Computed values

- near-interface Si vacancy in a pseudomorphic Si0.75Ge0.25/Si(001) heterostructure, 7.5 Å into the Si from interface 1, at a site bonded to 4 Si: TASK (remark: one site in one model; shallow levels aren't counted) stable charge state at the VBM of Si0.75Ge0.25 0.00 e, charge state with the lowest formation energy for EF at the CBM of Si0.75Ge0.25 -2 e
- interstitial H near the interface of SiO2 on Si0.75Ge0.25(001) strained to Si, 5.6 Å into the amorphous SiO2 from interface 1, bonded to 1 O at charge +1, bonded to 1 Si at charge -1: r2SCAN (remark: one site in one model; shallow levels aren't counted; its depth differs with its charge) stable charge state at the VBM of Si0.75Ge0.25 1 e, charge state with the lowest formation energy for EF at the CBM of Si0.75Ge0.25 -1 e
- interstitial hydrogen close to the interface of a HfO2/SiO2 bilayer on (001)-oriented Si0.75Ge0.25 biaxially strained to the Si lattice constant, 0.6 Å into the amorphous SiO2 from interface 4, the lower (001) face of Si0.75Ge0.25 against SiO2, bonded to 2 Si at charge +1, bonded to 1 Si at charge -1: r2SCAN (remark: one site in one model; shallow levels aren't counted; its depth differs with its charge) stable charge state at the VBM of Si0.75Ge0.25 1 e, charge state with the lowest formation energy for EF at the CBM of Si0.75Ge0.25 -1 e